[PBEsol] In4BiS3 [I4/mmm], at 6 GPa: V/N = 22.1 A^3/atom
[HSE06] R-niobium(V) oxide [No. 12], +2.4% uniaxial deformation along [001], cell otherwise fixed: theoretical minimum vertical band gap = 4.579 eV, E_strain = 4.387 meV/atom, uniaxial stress σ (positive in tension) = 4.204 GPa [experiment: unstrained Nb2O5 (orthorhombic, Pbam): band gap = 3.5 eV]
[PBEsol] monoclinic HgLi₂S₃SeSi [No. 8]: modulus of rigidity (Hill average) = 17.24 GPa, modulus of elasticity (Hill average) = 45.61 GPa, isotropic Poisson ratio (VRH) = 0.323, longitudinal wave velocity of the polycrystalline aggregate = 3.998 km/s, transverse acoustic velocity v_T in polycrystalline form = 2.044 km/s
[Hartree-Fock] tetragonal ClFYb [No. 129], at p = 3 GPa (remark: 4f levels left out): median ħω of optical transitions = 20.50 eV
[r2SCAN] tetragonal Al₃CoCu₈Ti₄ [No. 123], -1.6% (001) biaxial strain (remark: doubtful): E_strain = 2.917 meV/atom, half-trace of the in-plane stress tensor (compression negative) = -2.271 GPa
[PET-OMat-S (machine-learned potential)] Ba2CdGa7 [P-4m2]: elastic constant C44 = 29.94 GPa, isotropic Poisson ratio (VRH) = 0.248, longitudinal wave velocity of the polycrystalline aggregate = 3.583 km/s, transverse acoustic velocity v_T in polycrystalline form = 2.074 km/s, Debye temperature derived from elastic moduli = 237.5 K
[mBEEF] tetragonal Fe₂Ni₉Sn [No. 123]: N(E) within ~0.4 eV of E_F = 0.576 states/eV per atom, spin polarisation of the electronic states near the Fermi level = -51.71 %, highest spin magnetic moment among all atomic sites = 3.179 μ_B
[rVV10] triclinic C₇H₉NO₆S [No. 2], at p = 1.5 GPa (remark: without LO-TO splitting): maximum zone-center phonon frequency (no LO-TO splitting) = 3146 cm-1